Compound, System, Theory, Remark, Result
gas-phase ligand-exchange reaction NbCl5 + Ga(CH3)3 → Nb(CH3)Cl4 + Ga(CH3)2Cl, -, ωB97M-V//ωB97X-D3(BJ), not checked against measurements, reaction enthalpy at 298 K -37.1 kJ/mol; Gibbs energy of reaction at 100 °C and 1 bar -42.8 kJ/mol; Gibbs energy of reaction at 200 °C and 1 bar -44.5 kJ/mol; Gibbs energy of reaction at 300 °C and 1 bar -46.2 kJ/mol; Gibbs energy of reaction at 400 °C and 1 bar -48.0 kJ/mol
reaction of Al(CH3)2Cl with CH3CH2OH to form Al(CH3CH2O)(CH3)2 and HCl in the gas phase, -, PBE0-D3(BJ)//ωB97X-D3(BJ), -, reaction enthalpy at 298 K 32.7 kJ/mol
gas-phase ligand-exchange reaction Al(CH3)2Cl + SnCl4 → Al(CH3)Cl2 + Sn(CH3)Cl3, -, r2SCAN-D4//ωB97X-D3(BJ), not checked against measurements, reaction enthalpy at 298 K -88.5 kJ/mol
reaction of TaF5 with PH3 to form Ta(PH2)F4 and HF in the gas phase, -, PW6B95-D3(BJ)//ωB97X-D3(BJ), the same calculation in ωB97M-V missed its lab check on transition metals' reaction enthalpies, reaction enthalpy at 298 K 126.0 kJ/mol
gas-phase ligand exchange Mo((CH3)3CN)2(N(CH3)2)2 + BH3 → MoH((CH3)3CN)2(N(CH3)2) + BH2N(CH3)2, -, PBE0-D3(BJ)//ωB97X-D3(BJ), not checked against measurements, reaction enthalpy at 298 K -112.6 kJ/mol
gas-phase protonolysis CpRh(C2H4)2 + HBr → Rh(C2H4)2Br + CpH, -, ωB97M-V//ωB97X-D3(BJ), this method missed its lab check on transition metals' reaction enthalpies, reaction enthalpy at 298 K 75.3 kJ/mol; Gibbs energy of reaction at 100 °C and 1 bar 63.0 kJ/mol; Gibbs energy of reaction at 200 °C and 1 bar 59.7 kJ/mol; Gibbs energy of reaction at 300 °C and 1 bar 56.7 kJ/mol; Gibbs energy of reaction at 400 °C and 1 bar 53.8 kJ/mol
gas-phase abstraction Cu(P(CH3)3)(acac) + O → Cu(CH3C(O)CHC(CH2)O)(P(CH3)3) + OH, acac: acetylacetonate, r2SCAN-D4//ωB97X-D3(BJ), the same calculation in ωB97M-V missed its lab check on transition metals' reaction enthalpies, reaction enthalpy at 298 K -63.4 kJ/mol
the gas-phase protolysis WH2F4 + H2 → WH3F3 + HF, -, ωB97M-V//ωB97X-D3(BJ), this method missed its lab check on transition metals' reaction enthalpies, reaction enthalpy at 298 K 70.1 kJ/mol; Gibbs energy of reaction at 100 °C and 1 bar 56.3 kJ/mol; Gibbs energy of reaction at 200 °C and 1 bar 52.8 kJ/mol; Gibbs energy of reaction at 300 °C and 1 bar 49.4 kJ/mol; Gibbs energy of reaction at 400 °C and 1 bar 46.2 kJ/mol
the gas-phase addition MoOCl3 + N2H4 → Mo(NH2NH)(OH)Cl3, -, r2SCAN-D4//ωB97X-D3(BJ), not checked against measurements, reaction enthalpy at 298 K -56.4 kJ/mol
"gas-phase conversion of the N,N'-dimethylacetamidinate complex Ir(Me-amd)(CO) to IrH(Me-amd)I(CO) by oxidative addition of HI", "Me-amd: N,N'-dimethylacetamidinate", PBE0-D3(BJ)//ωB97X-D3(BJ), the same calculation in ωB97M-V missed its lab check on transition metals' reaction enthalpies, reaction enthalpy at 298 K -254.7 kJ/mol
reaction of BCl(OCH3)2 with CH3OH to form B(OCH3)3 and HCl in the gas phase, -, PBE0-D3(BJ)//ωB97X-D3(BJ), -, reaction enthalpy at 298 K -39.1 kJ/mol
gas-phase Ir(Me-amd)(CO)2 + H -> Ir(CH3NC(CH3)NCH2)(CO)2 + H2, "Me-amd: N,N'-dimethylacetamidinate", PBE0-D3(BJ)//ωB97X-D3(BJ), the same calculation in ωB97M-V missed its lab check on transition metals' reaction enthalpies, reaction enthalpy at 298 K -61.9 kJ/mol
the gas-phase ligand exchange Ti(CH3)3F + Al(CH3)3 → Ti(CH3)4 + Al(CH3)2F, -, PBE0-D3(BJ)//ωB97X-D3(BJ), not checked against measurements, reaction enthalpy at 298 K 33.7 kJ/mol
addition reaction MoO2(acac)2 + HI → MoO(acac)2(OH)I in the gas phase, acac: acetylacetonate, r2SCAN-D4//ωB97X-D3(BJ), not checked against measurements, reaction enthalpy at 298 K 26.4 kJ/mol
vapor-phase GeH2 insertion into a bond of Ta(CH3)3Cl2 producing Ta(GeH2Cl)(CH3)3Cl, -, CCSD(T)//ωB97X-D3(BJ), the same calculation in ωB97M-V missed its lab check on transition metals' reaction enthalpies; the bond is only partly broken in the product, reaction enthalpy at 298 K -111.3 kJ/mol
reaction of InH2Cl with H2 to form InH3 and HCl in the gas phase, -, PBE0-D3(BJ)//ωB97X-D3(BJ), -, reaction enthalpy at 298 K 111.7 kJ/mol
gas-phase ligand-exchange reaction SnH3Cl + BH3 → SnH4 + BH2Cl, -, PW6B95-D3(BJ)//ωB97X-D3(BJ), not checked against measurements, reaction enthalpy at 298 K -16.6 kJ/mol
gas-phase reaction Ru(dmbd)(CO)2 + SiH3NHSiH3 → RuH(N(SiH3)2)(dmbd)(CO)2, "second reactant: a molecular model of an imide bridge; surface modeled: silicon nitride; dmbd: 2,3-dimethylbutadiene", PW6B95-D3(BJ)//ωB97X-D3(BJ), "not checked against measurements; the new group bends back onto the metal, which a surface may not allow; an atom bridges the metal and another atom in the product", reaction enthalpy at 298 K -17.2 kJ/mol
gas-phase reaction of IrH(CO)3 with HI giving the oxidative-addition product IrH2I(CO)3, -, CCSD(T)//ωB97X-D3(BJ), the same calculation in ωB97M-V missed its lab check on transition metals' reaction enthalpies; the path may end in a higher isomer of the product, reaction enthalpy at 298 K -141.0 kJ/mol
reaction of SiH2IOCH3 with CH3OH to form SiH2(OCH3)2 and HI in the gas phase, -, PBE0-D3(BJ)//ωB97X-D3(BJ), -, reaction enthalpy at 298 K -16.0 kJ/mol
gas-phase ligand-exchange reaction SnCl4 + Ga(CH3)3 → Sn(CH3)Cl3 + Ga(CH3)2Cl, -, ωB97M-V//ωB97X-D3(BJ), not checked against measurements, reaction enthalpy at 298 K -83.1 kJ/mol; Gibbs energy of reaction at 100 °C and 1 bar -89.3 kJ/mol; Gibbs energy of reaction at 200 °C and 1 bar -91.1 kJ/mol; Gibbs energy of reaction at 300 °C and 1 bar -92.8 kJ/mol; Gibbs energy of reaction at 400 °C and 1 bar -94.6 kJ/mol
addition channel of the gas-phase CrO2Cl2 + NH3 reaction leading to CrO(NH2)(OH)Cl2, -, ωB97M-V//ωB97X-D3(BJ), not checked against measurements; spin-contaminated; hybrids probably favor this open-shell state too much, reaction enthalpy at 298 K 22.4 kJ/mol; Gibbs energy of reaction at 100 °C and 1 bar 70.7 kJ/mol; Gibbs energy of reaction at 200 °C and 1 bar 83.4 kJ/mol; Gibbs energy of reaction at 300 °C and 1 bar 95.8 kJ/mol; Gibbs energy of reaction at 400 °C and 1 bar 107.8 kJ/mol
reaction of ReCl5 with CH3OH to form Re(CH3O)Cl4 and HCl in the gas phase, -, PBE0-D3(BJ)//ωB97X-D3(BJ), the same calculation in ωB97M-V missed its lab check on transition metals' reaction enthalpies; strong spin-orbit coupling is left out, reaction enthalpy at 298 K -22.0 kJ/mol
the gas-phase protolysis Rh(CH2CHCH2)3 + CH3C(O)OH → Rh(CH2CHCH2)2(CH3C(O)O) + CH3CHCH2, -, PW6B95-D3(BJ)//ωB97X-D3(BJ), the same calculation in ωB97M-V missed its lab check on transition metals' reaction enthalpies, reaction enthalpy at 298 K -42.8 kJ/mol
gas-phase ligand-exchange reaction NbF5 + GeH4 → NbHF4 + GeH3F, -, ωB97M-V//ωB97X-D3(BJ), not checked against measurements, reaction enthalpy at 298 K 104.6 kJ/mol; Gibbs energy of reaction at 100 °C and 1 bar 95.4 kJ/mol; Gibbs energy of reaction at 200 °C and 1 bar 92.8 kJ/mol; Gibbs energy of reaction at 300 °C and 1 bar 90.1 kJ/mol; Gibbs energy of reaction at 400 °C and 1 bar 87.4 kJ/mol
gas-phase reaction of Mo(CH2CHCHCH2)2 with HCl giving the oxidative-addition product MoH(CH2CHCHCH2)2Cl, -, PBE0-D3(BJ)//ωB97X-D3(BJ), "the same calculation in ωB97M-V missed its lab check on transition metals' reaction enthalpies; a species has a lower, rearranged form", reaction enthalpy at 298 K -162.0 kJ/mol
the gas-phase protolysis SiH(N(CH3)2)3 + HI → SiI(N(CH3)2)3 + H2, -, PW6B95-D3(BJ)//ωB97X-D3(BJ), -, reaction enthalpy at 298 K -95.4 kJ/mol
reaction of SiCl(CH3)3 with CH3CH2OH to form Si(CH3)3(OCH2CH3) and HCl in the gas phase, -, CCSD(T)//ωB97X-D3(BJ), -, reaction enthalpy at 298 K 1.1 kJ/mol
gas-phase oxidative addition Cu(hfac) + NH3 → CuH(hfac)(NH2), hfac: hexafluoroacetylacetonate, r2SCAN-D4//ωB97X-D3(BJ), "the same calculation in ωB97M-V missed its lab check on transition metals' reaction enthalpies; a species has a lower, rearranged form; a species is a high-lying triplet, not what would really form", reaction enthalpy at 298 K 139.9 kJ/mol
the gas-phase ligand exchange Mo(C2H5)Cl3 + Zn(C2H5)2 → Mo(C2H5)2Cl2 + Zn(C2H5)Cl, -, PBE0-D3(BJ)//ωB97X-D3(BJ), not checked against measurements, reaction enthalpy at 298 K -43.7 kJ/mol
reaction of SiHCl2N(CH3)2 with HCl to form SiCl3N(CH3)2 and H2 in the gas phase, -, ωB97M-V//ωB97X-D3(BJ), -, reaction enthalpy at 298 K -81.9 kJ/mol; Gibbs energy of reaction at 100 °C and 1 bar -70.2 kJ/mol; Gibbs energy of reaction at 200 °C and 1 bar -67.4 kJ/mol; Gibbs energy of reaction at 300 °C and 1 bar -64.8 kJ/mol; Gibbs energy of reaction at 400 °C and 1 bar -62.4 kJ/mol
abstraction reaction SiH3N(CH3)2 + CF3 → SiH2N(CH3)2 + CHF3 in the gas phase, -, CCSD(T)//ωB97X-D3(BJ), -, reaction enthalpy at 298 K -73.5 kJ/mol